Computed values

digallium pentatelluride (#87) was studied in PBEsol (remark: doubtful), where its static ε_r equals 25.
Within LDA (VWN), C1 Hf4 N3 (#221) ((001) in-plane biaxial strain of +1%) is found to have a calculated energy gap of 0.0 eV.
tantalum arsenide (#187) ((0001) in-plane biaxial strain of -3%) was studied in optB88-vdW, where its atomic volume equals 17 Å3/atom.
Within PBE, Al2 P1 Sb1 Zr4 (#6) is found to have an atomic volume of 20 Å3/atom.
selenium (#51) ((100) in-plane biaxial strain of +1.2%) was studied in r²SCAN+D4, where its electronic DOS in a window of about ±0.2 eV centered on the Fermi energy equals 0.462 states/eV per atom.
Within LDA, Hg4 In1 Sr2 Tl1 (#166) is found to have an electronic DOS in a window of about ±0.2 eV centered on the Fermi energy of 0.487 states/eV per atom.
Within PBEsol, Bi1 Ga1 Ge2 Te5 (#156) (remark: doubtful: it includes the strain energy of another functional's geometry) is found to have a formation energy from the elements of -0.2 eV/atom.
Hf2 Ni1 (#140) was studied in r2SCAN, where its formation energy from the elements equals -0.3 eV/atom.
Within LDA, Fe2 Mn1 Sn1 (#123) is found to have an electronic DOS in a window of about ±0.4 eV centered on the Fermi energy of 1.084 states/eV per atom, a degree of spin polarisation around E_F of -5.25 % and a highest spin moment of any atom of 2.678 μ_B.
Pt2NiPdGe2Si2 (Pm) was studied in PBE, where its calculated energy gap equals 0.0 eV.
Within PBE, Ge5SiN8 (R-3m) (+1.5% biaxial strain in the (0001) plane) is found to have an atomic volume of 10 Å3/atom.
Within PET-OMat-S (machine-learned potential), Pd1 Pt1 Si2 (#11) is found to have a minimum optical phonon frequency ω_min at the Γ point (imaginary modes negative) of 45.76 cm⁻¹.